{"formula": "CsMnFeCl6", "sg": "P312, no. 149", "xc": "r²SCAN+U+rVV10", "magnetic moment per atom [μ_B/atom]": 0.00}
{"formula": "K4NpS5", "sg": "I4/m", "xc": "r²SCAN+rVV10", "magnetic moment per atom [μ_B/atom]": 0.00}
{"formula": "CsCoRhS3", "sg": "P21/m", "xc": "DFT-r2SCAN", "magnetic moment per atom [μ_B/atom]": 0.00}
{"formula": "LiBa2EuCu4O8", "sg": "Amm2, no. 38", "xc": "DFT-r2SCAN", "magnetic moment per atom [μ_B/atom]": 0.00}
{"formula": "copper(II) diselenite", "sg": "P2_1/c, no. 14", "xc": "DFT-r2SCAN", "magnetic moment per atom [μ_B/atom]": 0.00}
{"formula": "Cs2CoFeS4", "sg": "Fddd, no. 70", "xc": "r²SCAN+rVV10", "magnetic moment per atom [μ_B/atom]": 0.12}
{"formula": "Y2Ni2Pt5Cu", "sg": "P4/mbm, no. 127", "xc": "DFT-r2SCAN", "magnetic moment per atom [μ_B/atom]": 0.13}
{"formula": "Sc5Cu3", "sg": "P4/mmm, no. 123", "xc": "DFT-r2SCAN", "magnetic moment per atom [μ_B/atom]": 0.00}